PET-MAD-S 1.6+D3(BJ) (machine-learned potential) predicts that a neutral Sb vacancy in Ca2MgSbBi (Cmc21) (30-atom cell, from the pure elements) has a defect formation energy of 3.79 eV.

r2SCAN gives a neutral Zr vacancy in vacancy-ordered double perovskite Rb2ZrCl6 (Fm-3m) (36-atom cell, from the pure elements) a defect formation energy of 14.89 eV.

HSE06 gives a neutral B interstitial in Zr2MoB6 (P6/mmm) (27-atom cell, from the pure elements) (remark: doubtful: it includes the strain energy of another functional's geometry) a defect formation energy of 4.37 eV.

r2SCAN predicts that a neutral Li vacancy (4-fold site) in Li2SO4 (Cmcm) (42-atom cell, from the pure elements) has a defect formation energy of 5.52 eV.

r2SCAN+SOC gives a neutral H vacancy in SrZnBiH (P3m1) (36-atom cell, from the pure elements) (remark: doubtful: it includes the strain energy of another functional's geometry) a defect formation energy of 0.77 eV.

r2SCAN+D4 predicts that a neutral Bi-on-Ga antisite in In6GaBi (P4/mmm) (32-atom cell, from the pure elements) (remark: doubtful: it includes the strain energy of another functional's geometry) has a defect formation energy of 0.13 eV.

optB88-vdW predicts that a neutral Sb vacancy (site 5 of 5) in Ga4Al2AsSb5 (P1) (36-atom cell, from the pure elements) (remark: doubtful: it includes the strain energy of another functional's geometry) has a defect formation energy of 2.38 eV.

BEEF-vdW gives the neutral Ga self-interstitial in Ba2Ga3Al4Ge (P-4m2) (40-atom cell, from the pure elements) (remark: doubtful: it includes the strain energy of another functional's geometry) a defect formation energy of 2.44 eV.

rVV10 predicts that neutral Cu at an interstitial site in TaWSe3Te (Imm2) (24-atom cell, from the pure elements) has a defect formation energy of 0.22 eV.

HSE06+D3(BJ) gives a neutral F vacancy (site 5 of 6) in BaRh2F12 (P-1) (30-atom cell, from the pure elements) (remark: doubtful: it includes the strain energy of another functional's geometry) a defect formation energy of 2.26 eV.

r2SCAN+SOC gives a neutral Ru-on-Mo antisite in Nb2MoRu (P4/mmm) (32-atom cell, from the pure elements) (remark: doubtful: it includes the strain energy of another functional's geometry) a defect formation energy of -0.08 eV.

HSE06 predicts that a neutral Hf vacancy in MgHf4N5 (I4/m) (30-atom cell, from the pure elements) (remark: doubtful: it includes the strain energy of another functional's geometry) has a defect formation energy of 2.61 eV.

r2SCAN predicts that a neutral Y vacancy (next to 2 As, 1 S and 3 Te) in Y8As3Te4S (R-3m) (32-atom cell, from the pure elements) has a defect formation energy of 2.02 eV.

HSE06 gives a neutral Cu-on-In antisite in La3Pd2CuIn3 (P31m) (27-atom cell, from the pure elements) (remark: doubtful: it includes the strain energy of another functional's geometry) a defect formation energy of 1.19 eV.

r2SCAN gives a neutral Pt vacancy (next to 4 Ni and 8 Pt) in Pt4NiAu (P4/mmm) (24-atom cell, from the pure elements) a defect formation energy of 1.36 eV.

HSE06 gives a neutral Sb vacancy in BaFe4Sb12 (Im-3) (34-atom cell, from the pure elements) (remark: doubtful: it includes the strain energy of another functional's geometry) a defect formation energy of 0.98 eV.

r2SCAN+rVV10 gives a neutral Al-on-In antisite (site 2 of 3) in ordered In0.375Ga0.5Al0.125Sb (Cm) (48-atom cell, from the pure elements) (remark: doubtful: it includes the strain energy of another functional's geometry) a defect formation energy of -0.13 eV.

HSE06 gives a neutral Pb vacancy (site 1 of 8) in ordered PbS0.625Se0.375 (Pm) (32-atom cell, from the pure elements) (remark: doubtful: it includes the strain energy of another functional's geometry) a defect formation energy of 2.70 eV.

MACE-MPA-0 (machine-learned potential) predicts that a neutral Te vacancy (site 5 of 10) in Ge4Bi3InTe10 (Pm) (36-atom cell, from the pure elements) (remark: doubtful: it includes the strain energy of another functional's geometry) has a defect formation energy of 1.13 eV.

optPBE-vdW gives a neutral N-on-C antisite in HfTi4C2N3 (C2/m) (30-atom cell, from the pure elements) (remark: doubtful: it includes the strain energy of another functional's geometry) a defect formation energy of -1.66 eV.

r2SCAN gives a neutral Pt vacancy (next to 6 Mg and 6 Pt) in MgPt2 (I41/amd) (24-atom cell, Mg-rich) a defect formation energy of 1.08 eV.

MACE-MPA-0 (machine-learned potential) predicts that a neutral N-on-C antisite (site 2 of 3) in Hf8C4N3 (C2/m) (30-atom cell, from the pure elements) has a defect formation energy of -1.60 eV.

BEEF-vdW gives a neutral Cu-on-In antisite in Au4Cu3In (C2/m) (32-atom cell, from the pure elements) (remark: doubtful: it includes the strain energy of another functional's geometry) a defect formation energy of -0.13 eV.

HSE06 gives a neutral At vacancy (site 2 of 4) in CdAt3 (C2) (32-atom cell, Cd-rich) (remark: doubtful: it includes the strain energy of another functional's geometry) a defect formation energy of 0.60 eV.

r2SCAN+rVV10 gives a neutral Co-on-Y antisite in YCoGe (P4/nmm) (24-atom cell, from the pure elements) a defect formation energy of 2.64 eV.

HSE06 gives a neutral Al-on-Hf antisite in Hf2RuAl3 (R-3m) (24-atom cell, from the pure elements) (remark: doubtful: it includes the strain energy of another functional's geometry) a defect formation energy of 0.83 eV.

r2SCAN+rVV10 predicts that a neutral O vacancy (1-fold site) in C2BiO3 (C2/m) (36-atom cell, from the pure elements) (remark: doubtful: it includes the strain energy of another functional's geometry) has a defect formation energy of 4.04 eV.

HSE06 predicts that a neutral Se-on-Sn antisite in LaSnSe (I4/mmm) (30-atom cell, from the pure elements) (remark: doubtful: it includes the strain energy of another functional's geometry) has a defect formation energy of -1.35 eV.

BEEF-vdW gives a neutral Sc vacancy (site 3 of 3) in YSc3Cu4 (P4/mmm) (32-atom cell, from the pure elements) (remark: doubtful: it includes the strain energy of another functional's geometry) a defect formation energy of 2.48 eV.

PET-OMat-S (machine-learned potential) predicts that a neutral Cr-on-Al antisite in ZnCrAlS4 (Imma) (28-atom cell, from the pure elements) has a defect formation energy of 0.88 eV.

r2SCAN predicts that a neutral Yb vacancy in CsCl-type YbPd (32-atom cell, Pd-rich) (remark: doubtful) has a defect formation energy of 1.08 eV.

r2SCAN predicts that a neutral Al-on-Ni antisite (site 2 of 3) in RhCo2Ni3Al6 (Amm2) (24-atom cell, from the pure elements) (remark: doubtful: the cells may be in different spin or electronic states, so their differences needn't come from the stated change) has a defect formation energy of 1.55 eV.